Simulation summary

InMnHf₂ (102) (space group P4/mmm)
functional: r²SCAN
vacuum work function: 4.3 eV

Heusler GaPd₂Sc (211)
functional: r²SCAN
vacuum work function: 3.8 eV

Th₂CrN₄ (101) (space group I4/mmm), without spin polarization
functional: GGA-PBEsol
vacuum work function: 3.8 eV

Mn2Fe3 (space group Cmme), (021) surface
functional: r²SCAN
vacuum work function: 3.8 eV

τ-AlMn (201)
functional: r²SCAN
vacuum work function: 4.3 eV

Mn11W3N14 (space group C2), (101) surface
functional: r²SCAN
vacuum work function: 4.1 eV

D8m W₅Si₃ (112)
functional: r²SCAN
vacuum work function: 4.4 eV

MnHf₁₀Sb₅ (100) (space group I422)
functional: r²SCAN
vacuum work function: 4.1 eV

Fe₆Mn₂Ta (5-4-13) (space group R-3)
functional: r²SCAN
vacuum work function: 4.0 eV

FeRhAl2 (space group Pmmn), (001) surface
functional: r²SCAN
vacuum work function: 3.1 eV

IrNi (01-12) (space group R-3m)
functional: r²SCAN
vacuum work function: 5.2 eV

CrSi2 (space group I4/mmm), (103) surface, no spin
functional: GGA-PBEsol
vacuum work function: 4.6 eV
experimental value: CrSi2 (P6222): work function 3.7 eV